Within PBEsol ΔSCF on r²SCAN+rVV10 geometries, a C atom (bonded to 3 F and C; one of 2 alike) of intact adsorbed hexafluoroacetylacetone (enol) on clean RuAl(110) surface (surface coverage 1.00 nm⁻²) (remark: not checked against measurements) is found to have a core-level C 1s binding-energy shift (relative to C bonded to 3 F and C in gaseous Hhfac, a mean over 2 such atoms, after adding the adsorbate-free surface's work function) of -2.58 eV.
Within r²SCAN ΔSCF on r²SCAN+rVV10 geometries, a C atom (bonded to 3 H and Si; one of 3 alike) of intact adsorbed SiMe3(NEt2) on pristine W(110) (surface coverage 0.88 nm⁻²) (remark: not checked against measurements) is found to have a core-level C 1s binding-energy shift (relative to C bonded to 3 H and Si in gaseous SiMe3(NEt2), after adding the adsorbate-free surface's work function) of -0.50 eV, an initial-state part of the C 1s shift (relative to C bonded to 3 H and Si in gaseous SiMe3(NEt2), after adding the adsorbate-free surface's work function) of 1.80 eV and a final-state (screening) part of the C 1s shift (relative to C bonded to 3 H and Si in gaseous SiMe3(NEt2), after adding the adsorbate-free surface's work function) of -2.30 eV.
A C atom (bonded to 2 H and 2 C; one of 2 alike) of intact adsorbed butanal on amorphous Si$_{2}$N$_{2}$O terminated with 1.7 NH$_{2}$, 3.4 OH and 3.4 NH per nm² (surface coverage 0.85 nm⁻²) was studied in PBEsol ΔSCF on r²SCAN+rVV10 geometries (remark: not checked against measurements; one small patch, and a learned potential made the glass; the surface is metastable, as it has a lower form), where its core-level C 1s binding-energy shift (relative to C bonded to 2 H and 2 C in gaseous butanal, a mean over 2 such atoms) equals -0.98 eV.
A C atom (in CH3; bonded to 3 H, and to Ge of the surface) of reacted InMe3 (split into CH3In (on Ge and Si), CH3 (on Ge) and CH3 (on Si)) on bare Si$_{0.5}$Ge$_{0.5}$(100) slab with surface dimers buckled in a p(2 × 2) pattern (surface coverage 0.82 nm⁻²) was studied in PBEsol ΔSCF on r²SCAN+rVV10 geometries (remark: not checked against measurements; one random arrangement of the alloy; other products may be lower), where its shift in carbon 1s binding energy from that of carbon bonded to 3 H and In in trimethylindium vapour equals -0.49 eV.
Within PBEsol ΔSCF on HSE06 geometries, a C atom (bonded to 3 Si at 1.88 to 1.90 Å and 1 P at 1.89 Å; bonded to the added P; 1.4 Å into the 4H-SiC from the interface at the Si face (0001) of 4H-SiC) at a Si dangling bond (backed by three C) with P in place of the Si (charge 0; 0.6 Å into the 4H-SiC from the interface at the Si face (0001) of 4H-SiC) in a stack of SiO$_{2}$/4H-SiC stack with (0001) and (000-1) interfaces (remark: atoms' shifts narrowly missed their lab check; one small model of the interface) is found to have a C 1s XPS chemical shift from the mean binding energy in the defect-free 4H-SiC interior of 0.30 eV, an initial-state C 1s CLS vs. the mean line of the defect-free 4H-SiC interior of 0.26 eV and a core-hole relaxation contribution to the C 1s chemical shift vs. the defect-free 4H-SiC interior average of 0.04 eV.
Within r²SCAN ΔSCF on r²SCAN+rVV10 geometries, a C atom (bonded to O, and to 2 N of the surface) of intact adsorbed CO on bare (10-10) face of beta-Si$_{3}$N$_{4}$ (surface coverage 0.76 nm⁻²) (remark: not checked against measurements; a bond of the surface opens; less sure, as electrons probably drifted into a level that the hole pulls down) is found to have a C 1s core-electron binding energy shift (ΔCEBE) relative to C bound to O in an isolated CO molecule of -2.61 eV and a screening contribution to the C 1s binding energy shift with respect to C bound to O in gaseous CO of -4.55 eV.
Within r²SCAN ΔSCF, the C–La complex (C$_\text{O}$–La$_\text{Zr}$) in baddeleyite (ZrO$_{2}$) (charge +3, on the O site with 3 Zr at 2.05 to 2.16 Å, atom: C with 2 O at 1.31 to 1.32 Å and 2 Zr at 2.47 to 2.62 Å, part of the defect) (remark: such values missed their lab check; less sure, as charge may have moved towards the hole) is found to have a ΔE$_{B}$(C 1s) relative to C_i (q = +4) of -3.37 eV and a final-state contribution to the C 1s core-level shift relative to interstitial C in charge state +4 of -0.52 eV.
A C atom (in C5H8N2; bonded to 2 N, and to O of the surface) of reacted 1,3-dimethylimidazol-2-ylidene (turned into C5H8N2O (with O from the slab, with no bond to the surface)) on clean Cu$_{2}$O(111) surface (surface coverage 0.81 nm⁻²) was studied in r²SCAN ΔSCF on r²SCAN+rVV10 geometries (remark: not checked against measurements; another termination may be more stable; the surface is metastable, as it has a lower form; includes a rearrangement of the slab; other products may be lower; less sure, as electrons probably drifted into a level that the hole pulls down), where its C 1s core-level shift vs. C bonded to 2 N in gas-phase 1,3-dimethylimidazol-2-ylidene equals 3.59 eV and its final-state (screening) part of the C 1s shift (relative to C bonded to 2 N in gaseous IMe) equals -1.33 eV.